Pd (Fm-3m), +2.4% uniaxial strain along [110] by EAM (force field) -> total energy per atom referenced to zero strain 2.406 meV/atom, uniaxial tensile stress (negative in compression) 2.038 GPa
Pb2HgSeS2 (C2/c) by vdW-DF-cx -> volume 25.3 Å^3/atom
La4Hg3Ga (R-3m) by HSE -> calculated VBM–CBM gap 0.00 eV
CaMgSe2 (P4/mmm) by GGA-PBEsol (remark: without LO-TO splitting) -> highest Γ-point phonon frequency 237 cm-1
BeMgCd2Te4 (P-42m) by DD-RSH-CAM -> calculated VBM–CBM gap 2.58 eV
SrPd2Au (R-3m) by GGA-PBEsol -> bulk modulus 60 GPa
Y3Ru2Pt (P4/mmm), lattice parameters set to Y3Ru2Ni values by PBEsol+DMFT -> calculated VBM–CBM gap 0.00 eV
NiS2 (P-3m1) by r2SCAN+rVV10 -> softest optical mode frequency at q = 0 (negative if unstable) 253.9 cm-1